Calculated properties

CsInF2 [C2/c, no. 15] was studied in DFT-r2SCAN, where its mass per unit volume equals 4.83 g/cm³, its ΔE vs. competing phases equals 101 meV per atom and its atomisation energy per atom equals 3.59 eV per atom.
MoZnAl2 [I4/mmm, no. 139] was studied in DFT-r2SCAN, where its mass per unit volume equals 6.16 g/cm³, its atomisation energy per atom equals 3.82 eV per atom and its D(EF) equals 0.325 per eV per atom.
ordered KGa0.75Al0.25SiO4 [I-4, no. 82] was studied in DFT-PBEsol, where its mass per unit volume equals 2.96 g/cm³.
ScPtZn [Cmcm, no. 63] was studied in DFT-r2SCAN, where its mass per unit volume equals 9.88 g/cm³, its ΔE vs. competing phases equals -71 meV per atom, its atomisation energy per atom equals 4.74 eV per atom and its D(EF) equals 0.44 per eV per atom.
Mg4HgIn [P4/mmm, no. 123] was studied in DFT-r2SCAN, where its mass per unit volume equals 5.17 g/cm³, its ΔE vs. competing phases equals 72 meV per atom, its atomisation energy per atom equals 1.72 eV per atom and its D(EF) equals 0.34 per eV per atom.
In3AsSe3 [R3m, no. 160] was studied in DFT-r2SCAN, where its mass per unit volume equals 5.34 g/cm³, its ΔE vs. competing phases equals 1 meV per atom and its atomisation energy per atom equals 3.13 eV per atom.
Within DFT-r2SCAN, calcium squarate (CaC4O4) [C2/c, no. 15] is found to have a mass per unit volume of 2.25 g/cm³ and an atomisation energy per atom of 6.11 eV per atom.
Within r²SCAN+rVV10, CdZr(BO3)2 [P312] is found to have a mass per unit volume of 4.85 g/cm³ and an atomisation energy per atom of 6.42 eV per atom.
CsB2C4 [P-6m2] was studied in DFT-r2SCAN, where its mass per unit volume equals 2.58 g/cm³, its atomisation energy per atom equals 4.89 eV per atom and its D(EF) equals 0.318 per eV per atom.
Within DFT-r2SCAN, CaN4 [P4/mbm, no. 127] is found to have a mass per unit volume of 2.47 g/cm³, a ΔE vs. competing phases of 57 meV per atom, an atomisation energy per atom of 4.59 eV per atom and a D(EF) of 0.42 per eV per atom.
ordered Ga0.25Al0.75 [Pm-3m, no. 221] was studied in DFT-r2SCAN, where its mass per unit volume equals 3.89 g/cm³, its ΔE vs. competing phases equals 56 meV per atom, its atomisation energy per atom equals 3.35 eV per atom and its D(EF) equals 0.35 per eV per atom.
Within DFT-r2SCAN, SrMgGe [Pnma, no. 62] is found to have a mass per unit volume of 3.96 g/cm³, a ΔE vs. competing phases of 11 meV per atom and an atomisation energy per atom of 3.09 eV per atom.
NaBa4Sb3O [I4/mcm, no. 140] was studied in r²SCAN+rVV10, where its mass per unit volume equals 5.09 g/cm³, its ΔE vs. competing phases equals -17 meV per atom and its atomisation energy per atom equals 3.93 eV per atom.
Within DFT-r2SCAN, ScAu4 [I4/m, no. 87] is found to have a mass per unit volume of 15.62 g/cm³, a ΔE vs. competing phases of -37 meV per atom, an atomisation energy per atom of 4.13 eV per atom and a D(EF) of 0.29 per eV per atom.
As measured, Pb(OH)Cl (Pnma) has a density of 6.212 g/cm³ (laurionite, X-ray cell). Within DFT-r2SCAN, laurionite (lead chloride hydroxide) is found to have a mass per unit volume of 6.12 g/cm³, a ΔE vs. competing phases of -28 meV per atom and an atomisation energy per atom of 3.61 eV per atom.
Within DFT-r2SCAN, W2Mn2Al11 [P-1] is found to have a mass per unit volume of 5.79 g/cm³, a ΔE vs. competing phases of 65 meV per atom, an atomisation energy per atom of 4.29 eV per atom and a D(EF) of 0.15 per eV per atom.
LuRh3Be2 [P6/mmm] was studied in DFT-r2SCAN, where its mass per unit volume equals 10.10 g/cm³, its ΔE vs. competing phases equals 94 meV per atom, its atomisation energy per atom equals 5.39 eV per atom and its D(EF) equals 0.44 per eV per atom.
Cs3SbTe3 [R3m] was studied in r²SCAN+rVV10, where its mass per unit volume equals 4.66 g/cm³, its ΔE vs. competing phases equals 16 meV per atom and its atomisation energy per atom equals 2.77 eV per atom.
Within r²SCAN+rVV10, Nb4MoSb2Te2 [C2/m] is found to have a mass per unit volume of 8.36 g/cm³, a ΔE vs. competing phases of 68 meV per atom, an atomisation energy per atom of 5.16 eV per atom and a D(EF) of 0.53 per eV per atom.
Within DFT-r2SCAN, Gd2NF3 [P-4m2, no. 115] is found to have a mass per unit volume of 7.43 g/cm³, a ΔE vs. competing phases of 81 meV per atom and an atomisation energy per atom of 6.04 eV per atom.
VRhSi [Pnma, no. 62] (no spin) was studied in DFT-r2SCAN, where its mass per unit volume equals 7.52 g/cm³, its atomisation energy per atom equals 5.64 eV per atom and its D(EF) equals 0.273 per eV per atom.
Ba3Hf3O6(BO3)2 [P-62m] was studied in DFT-r2SCAN, where its mass per unit volume equals 6.76 g/cm³, its ΔE vs. competing phases equals 18 meV per atom and its atomisation energy per atom equals 7.00 eV per atom.
PdPtI8 [Cmmm, no. 65] was studied in rev-vdW-DF2, where its mass per unit volume equals 6.53 g/cm³, its ΔE vs. competing phases equals 36 meV per atom and its D(EF) equals 0.44 per eV per atom.
SrCd2SbP [P2_1/m, no. 11] was studied in r²SCAN+rVV10, where its mass per unit volume equals 5.77 g/cm³, its ΔE vs. competing phases equals 25 meV per atom and its atomisation energy per atom equals 2.86 eV per atom.
Within r²SCAN+rVV10, CaScTaN3 [P3m1, no. 156] is found to have a mass per unit volume of 7.21 g/cm³, a ΔE vs. competing phases of 91 meV per atom, an atomisation energy per atom of 6.55 eV per atom and a D(EF) of 0.23 per eV per atom.
Within DFT-r2SCAN, silver(I) tricyanomethanide (AgC4N3) [Cmcm, no. 63] is found to have a mass per unit volume of 1.94 g/cm³, a ΔE vs. competing phases of 506 meV per atom and an atomisation energy per atom of 5.46 eV per atom.
Within DFT-r2SCAN, LiCaAuPb [F-43m, no. 216] is found to have a mass per unit volume of 8.69 g/cm³, a ΔE vs. competing phases of 38 meV per atom, an atomisation energy per atom of 3.06 eV per atom and a D(EF) of 0.13 per eV per atom.
Experimentally, LaB3O6 (C2/c) has a density of 4.2 g/cm³ (single crystal, X-ray density, X-ray diffraction). LaB3O6 [C2/c] was studied in r²SCAN+rVV10, where its mass per unit volume equals 4.26 g/cm³, its ΔE vs. competing phases equals 13 meV per atom and its atomisation energy per atom equals 7.01 eV per atom.
Within r²SCAN+rVV10, RbAg2VS4 [I-42m, no. 121] is found to have a mass per unit volume of 4.25 g/cm³, a ΔE vs. competing phases of 29 meV per atom and an atomisation energy per atom of 3.82 eV per atom.
YScSCl2 [P3m1, no. 156] was studied in r²SCAN+rVV10, where its mass per unit volume equals 3.54 g/cm³, its ΔE vs. competing phases equals 12 meV per atom, its atomisation energy per atom equals 5.18 eV per atom and its D(EF) equals 0.38 per eV per atom.
Pb3As2 [R-3m] was studied in DFT-r2SCAN, where its mass per unit volume equals 8.69 g/cm³, its atomisation energy per atom equals 2.95 eV per atom and its D(EF) equals 0.151 per eV per atom.
CaAcSnH [P4/nmm] was studied in r²SCAN+rVV10, where its mass per unit volume equals 6.14 g/cm³, its atomisation energy per atom equals 3.74 eV per atom and its D(EF) equals 0.038 per eV per atom.